According to HSE06, Be on B's site next to interstitial H in BN (F-43m) (charge -1, spin 1/2, about C3v symmetry, nucleus: H with 1 Be at 1.49 Å and 3 B at 1.62 Å, part of the defect and with the most spin) (remark: this charge is never the stable one) has a smallest-magnitude principal value of the ¹H hyperfine tensor of 1278 MHz, a ¹H principal hyperfine coupling constant (intermediate in magnitude) of 1278 MHz and a largest-magnitude principal value of the ¹H hyperfine tensor of 1283 MHz.

According to HSE06, Zn on Al's site next to interstitial H in wurtzite AlN (P63mc) (charge +1, spin 1/2, about Cs symmetry, nucleus: H with 1 N at 1.01 Å and 1 Zn at 1.85 Å, part of the defect, 2.64 Å from the atom with the most spin) has a smallest-magnitude principal value of the ¹H hyperfine tensor of 0.18 MHz, a ¹H principal hyperfine coupling constant (intermediate in magnitude) of 1.26 MHz and a largest-magnitude principal value of the ¹H hyperfine tensor of 6.04 MHz.

According to HSE06, the P_Si–H_i center in zircon-type HfSiO4 (charge -1, spin 1/2, about C1 symmetry, nucleus: H with 1 P at 1.40 Å, part of the defect, 1.4 Å from the atom with the most spin) (remark: this charge is never the stable one) has a smallest-magnitude principal value of the ¹H hyperfine tensor of 87.3 MHz, a ¹H principal hyperfine coupling constant (intermediate in magnitude) of 88.4 MHz and a largest-magnitude principal value of the ¹H hyperfine tensor of 109 MHz.

According to HSE06, the Ga_Ti–H_i center in rutile (TiO2) (charge -1, spin 1/2, about C1 symmetry, nucleus: H with 1 O at 0.98 Å, part of the defect, 5.62 Å from the atom with the most spin) has a smallest-magnitude principal value of the ¹H hyperfine tensor of -0.31 MHz, a ¹H principal hyperfine coupling constant (intermediate in magnitude) of -0.43 MHz and a largest-magnitude principal value of the ¹H hyperfine tensor of 0.74 MHz.